First-principles data

When NiBi6Br (Cm) is calculated with r2SCAN+rVV10, the E_form is -0.10 eV/atom.

We ran r²SCAN on Sc3B4 (Immm) and found that its E_form is -0.70 eV/atom.

We ran r2SCAN+rVV10 on potassium diiodoaurate (I-42m) and found that its E_form is -0.84 eV/atom.

We ran r²SCAN on Lu3InO6 (R-3) and found that its E_form is -3.34 eV/atom.